Computed values

* Ca₂I₆Pb in P-31m: HSE06+D3 electron effective mass 0.86 m₀